Calculated properties

crystal & symmetry & system & functional & remark & result & experimental value \\
\hline
Ca2LaAgSe4 & Cmmm & - & HSE12s & - & calculated E$_g$^dir 2.983 eV & - \\
Ga8N3As4Sb & P3m1 & - & vdW-DF-C09 & doubtful: it includes the strain energy of another functional's geometry & ΔH$_f$ -0.10 eV per atom & - \\
ZrHf$_2$Pb$_2$O$_8$ & #12 & under an applied pressure of 20 GPa & DFT-r2SCAN & - & lattice constant a 11.16 Å; cell parameter along the b axis 6.227 Å; c-axis lattice parameter 5.420 Å; ρ 9.333 g cm⁻³; avg. NN distance r$_{NN}$ 2.069 Å; smallest first-neighbour distance of oxygen 1.995 Å & - \\
PtPd$_2$CoTe$_6$ & #148 & under an applied pressure of 1 GPa & DFT-PBEsol & - & density of states within about 0.2 eV of the Fermi energy 0.475 states/eV per atom & - \\
Cu$_4$Ni$_3$Ru & #35 & - & BEEF-vdW & - & calculated VBM–CBM gap 0.00 eV & - \\
MnBa$_2$B$_2$O$_6$ & #12 & ISPIN = 1 & vdW-DF-cx & doubtful: it includes the strain energy of another functional's geometry & E − E$_{FM}$ (FM-initialized reference) 2309 meV per Mn atom & - \\
W$_6$Hf$_7$O$_{30}$ & #143 & - & r2SCAN+rVV10 & - & volume per atom 13.5 Å3/atom & - \\
SnCoBr$_6$ & #148 & - & DFT-HSE06 & - & magnetic moment per atom 0.38 μB/atom & - \\
AgCo$_3$Rh & #160 & - & DFT-PBEsol & - & ΔH$_f$ 0.23 eV per atom & - \\
ordered Hf$_{0.125}$Ti$_{0.875}$O$_2$ & #1 & uniaxially strained by +2% along [001], zero transverse strain & GW (G0W0@r2SCAN) & - & calculated E$_g$^dir 3.889 eV & - \\
Ru$_4$Nb$_4$CN$_3$ & #38 & - & DFT-r2SCAN & - & volume per atom 12.0 Å3/atom & - \\
V$_2$PtS$_6$ & #12 & - & DFT-r2SCAN & - & density of states within about 0.2 eV of the Fermi energy 0.168 states/eV per atom & - \\
InSbF$_6$ & #12 & -1.5% uniaxial deformation along [100] & DFT-PBEsol & - & volume per atom 17.8 Å3/atom & - \\
ordered Hf$_3$Ge$_{0.5}$Si$_{0.5}$ & #200 & - & MS-PBEl & - & volume per atom 19.3 Å3/atom & - \\
ZnAg$_3$ & #221 & - & DFT-PBEsol & without LO-TO splitting & highest Γ-point phonon frequency 179 1/cm & - \\
Li & #139 & - & rev-vdW-DF2 & - & incompressibility 14 GPa & Li (bcc, Im-3m): bulk modulus = 11.6 GPa (298 K) \\